Simulation summary

rhombohedral YRbS₂(101̄7) slab (No. 166) | r²SCAN | surface formation energy 0.47 J m⁻²